Simulation summary

monoclinic zirconium(IV) oxide, Sn at the Zr position, q = -1, S = 1/2, approximately C1 symmetry by HSE06 (remark: this charge is never the stable one) -> total spin population on the O atoms 0.49 electrons, total spin population on the Sn atoms 0.40 electrons, total spin population on the Zr atoms 0.12 electrons